Calculated properties

compound  symmetry  method  remark  result
C12H13N7O3  P-1  r2SCAN+rVV10 shifted to the HSE06 gap  -  lowest photon energy with direct absorption coefficient α_dir ≥ 1 μm⁻¹ 3.41 eV; computed onset energy in excess of the band gap E_g 0.04 eV; lowest photon energy with direct absorption coefficient α_dir ≥ 10 μm⁻¹ 4.56 eV; α at 589 nm (direct transitions only) 0.00 per μm; ideal solar cell efficiency η (thickness L = 0.5 μm, direct absorption) 1.2 %
Tl3TiOF5  P1  r2SCAN shifted to the HSE06 gap  -  lowest photon energy with direct absorption coefficient α_dir ≥ 1 μm⁻¹ 4.94 eV; lowest photon energy with direct absorption coefficient α_dir ≥ 10 μm⁻¹ 5.32 eV; α at 589 nm (direct transitions only) 0.00 per μm
CsTl2ZnBr5  I4/mcm  r2SCAN shifted to the HSE06 gap with spin–orbit coupling  -  lowest photon energy with direct absorption coefficient α_dir ≥ 1 μm⁻¹ 3.76 eV; computed onset energy in excess of the band gap E_g 0.08 eV; lowest photon energy with direct absorption coefficient α_dir ≥ 10 μm⁻¹ 4.04 eV; α at 589 nm (direct transitions only) 0.00 per μm; ideal solar cell efficiency η (thickness L = 0.5 μm, direct absorption) 0.4 %
Pb(OH)Cl  C2/m  r2SCAN+rVV10 shifted to the HSE06 gap  -  lowest photon energy with direct absorption coefficient α_dir ≥ 1 μm⁻¹ 3.80 eV; computed onset energy in excess of the band gap E_g 0.02 eV; lowest photon energy with direct absorption coefficient α_dir ≥ 10 μm⁻¹ 4.82 eV; α at 589 nm (direct transitions only) 0.00 per μm; ideal solar cell efficiency η (thickness L = 0.5 μm, direct absorption) 0.3 %
CuTaF6  C2/m  r2SCAN+rVV10 shifted to the HSE06 gap  -  lowest photon energy with direct absorption coefficient α_dir ≥ 1 μm⁻¹ 3.36 eV; computed onset energy in excess of the band gap E_g 0.05 eV; lowest photon energy with direct absorption coefficient α_dir ≥ 10 μm⁻¹ 3.59 eV; α at 589 nm (direct transitions only) 0.00 per μm; ideal solar cell efficiency η (thickness L = 0.5 μm, direct absorption) 1.9 %
Cs2DyErSe4  P-3m1  r2SCAN+rVV10 shifted to the HSE06 gap  4f levels left out  lowest photon energy with direct absorption coefficient α_dir ≥ 1 μm⁻¹ 3.43 eV; computed onset energy in excess of the band gap E_g 0.80 eV; lowest photon energy with direct absorption coefficient α_dir ≥ 10 μm⁻¹ 3.56 eV; α at 589 nm (direct transitions only) 0.00 per μm; ideal solar cell efficiency η (thickness L = 0.5 μm, direct absorption) 1.1 %
Ag2AlF5  Cmcm  r2SCAN shifted to the HSE06 gap  -  lowest photon energy with direct absorption coefficient α_dir ≥ 1 μm⁻¹ 4.45 eV; computed onset energy in excess of the band gap E_g 0.75 eV; lowest photon energy with direct absorption coefficient α_dir ≥ 10 μm⁻¹ 6.70 eV; α at 589 nm (direct transitions only) 0.00 per μm; ideal solar cell efficiency η (thickness L = 0.5 μm, direct absorption) 0.0 %
Li2TlBiBr6  R-3  r2SCAN+rVV10 shifted to the HSE06 gap  -  lowest photon energy with direct absorption coefficient α_dir ≥ 1 μm⁻¹ 3.61 eV; computed onset energy in excess of the band gap E_g 0.11 eV; lowest photon energy with direct absorption coefficient α_dir ≥ 10 μm⁻¹ 3.96 eV; α at 589 nm (direct transitions only) 0.00 per μm; ideal solar cell efficiency η (thickness L = 0.5 μm, direct absorption) 0.9 %
C17H13F4NO  P-1  r2SCAN+rVV10 shifted to the HSE06 gap  -  lowest photon energy with direct absorption coefficient α_dir ≥ 1 μm⁻¹ 3.61 eV; computed onset energy in excess of the band gap E_g 0.01 eV; lowest photon energy with direct absorption coefficient α_dir ≥ 10 μm⁻¹ 3.61 eV; α at 589 nm (direct transitions only) 0.00 per μm; ideal solar cell efficiency η (thickness L = 0.5 μm, direct absorption) 0.9 %
CaPu2B10O19  C2  r2SCAN shifted to the HSE06 gap  -  lowest photon energy with direct absorption coefficient α_dir ≥ 1 μm⁻¹ 3.68 eV; computed onset energy in excess of the band gap E_g 0.04 eV; lowest photon energy with direct absorption coefficient α_dir ≥ 10 μm⁻¹ 7.06 eV; α at 589 nm (direct transitions only) 0.00 per μm; ideal solar cell efficiency η (thickness L = 0.5 μm, direct absorption) 0.4 %
RbLiPbCl4  P21/m  r2SCAN+rVV10 shifted to the HSE06 gap  -  lowest photon energy with direct absorption coefficient α_dir ≥ 1 μm⁻¹ 5.06 eV; computed onset energy in excess of the band gap E_g 0.09 eV; lowest photon energy with direct absorption coefficient α_dir ≥ 10 μm⁻¹ 5.18 eV; α at 589 nm (direct transitions only) 0.00 per μm; ideal solar cell efficiency η (thickness L = 0.5 μm, direct absorption) 0.0 %
Zn2TiO4  C2/m  r2SCAN shifted to the HSE06 gap  -  lowest photon energy with direct absorption coefficient α_dir ≥ 1 μm⁻¹ 4.13 eV; computed onset energy in excess of the band gap E_g 0.15 eV; lowest photon energy with direct absorption coefficient α_dir ≥ 10 μm⁻¹ 4.70 eV; α at 589 nm (direct transitions only) 0.00 per μm; ideal solar cell efficiency η (thickness L = 0.5 μm, direct absorption) 0.0 %